{"formula": "Hg3PbSeTe3", "sg": "Pmm2, no. 25", "case": "at the lattice parameters of PbCd3SeTe3", "xc": "Hartree-Fock", "calculated band gap [eV]": 5.9}
{"formula": "WSnSeS3", "case": "sheet", "xc": "HSE06", "calculated band gap [eV]": 0.0}
{"formula": "Al3N2As", "sg": "Cmc21, no. 36", "xc": "HSE06", "calculated band gap [eV]": 2.8}
{"formula": "TaNbPdS6", "sg": "Cm", "xc": "r2SCAN", "calculated band gap [eV]": 0.0}
{"formula": "Sn2PbSrO6", "sg": "I-42m, no. 121", "xc": "GW (G0W0 from HSE06)", "calculated band gap [eV]": 3.8}
{"formula": "BaPbI", "sg": "R-3m", "xc": "vdW-DF-cx", "calculated band gap [eV]": 0.0}
{"formula": "lutetium orthotantalate", "sg": "Cmc21, no. 36", "case": "+1% uniaxial deformation along [001]", "xc": "HSE06", "calculated band gap [eV]": 5.1}
{"formula": "K4Zn4As2BiSb", "sg": "I4mm, no. 107", "xc": "LDA", "calculated band gap [eV]": 0.0}
{"formula": "SnCa4SiO8", "sg": "Cmmm, no. 65", "xc": "HSE06", "remark": "doubtful: two programs disagree under PBEsol", "calculated band gap [eV]": 5.3}
{"formula": "calcite-type FeBO3", "sg": "R-3c", "case": "-1% uniaxial strain along [0001]", "xc": "LDA", "calculated band gap [eV]": 0.8}
{"formula": "Sn2Sr", "sg": "C2/m, no. 12", "xc": "OFR2", "calculated band gap [eV]": 0.0}
{"formula": "Sn2MgO3", "sg": "C2/m, no. 12", "case": "-3% biaxial strain in (001), no Poisson relaxation", "xc": "LDA", "calculated band gap [eV]": 1.5}
{"formula": "chloranil (C6Cl4O2)", "xc": "rVV10", "calculated band gap [eV]": 1.2}
{"formula": "PtSn2TaTe8", "sg": "P3m1, no. 156", "xc": "r2SCAN+rVV10", "calculated band gap [eV]": 0.0}
{"formula": "KRbN6", "sg": "I422, no. 97", "xc": "GW (G0W0 from r2SCAN)", "calculated band gap [eV]": 7.3}
{"formula": "Ca3SiN3", "sg": "R-3", "xc": "HSE06", "calculated band gap [eV]": 1.1}
{"formula": "SnCuNa2Cl6", "sg": "R3, no. 146", "case": "at a pressure of 0.5 GPa", "xc": "PBEsol+DMFT", "calculated band gap [eV]": 0.0}
{"formula": "Sc2Se3", "sg": "Fddd", "case": "-2% biaxial strain in the (001) plane", "experimental value": "unstrained Sc2Se3 (Fddd): band gap 2.13 eV", "xc": "optB88-vdW", "calculated band gap [eV]": 0.4}
{"formula": "Mg5ZnSe5Te", "sg": "P3", "xc": "PBEsol", "calculated band gap [eV]": 2.1}
{"formula": "ZnSnPb2S4", "sg": "Pm, no. 6", "case": "at a pressure of 4 GPa", "xc": "HSE06", "calculated band gap [eV]": 1.3}
{"formula": "Nb2ScO6", "sg": "P21, no. 4", "case": "+2% uniaxial deformation along [100]", "xc": "HSE06", "calculated band gap [eV]": 0.0}
{"formula": "Sc2Ge2S7", "sg": "C2/m, no. 12", "xc": "HSEsol", "calculated band gap [eV]": 1.4}
{"formula": "Ba2TlKBr6", "sg": "R3, no. 146", "xc": "LDA", "calculated band gap [eV]": 4.1}
{"formula": "HgN2", "sg": "C2/m, no. 12", "xc": "HSE06", "calculated band gap [eV]": 1.5}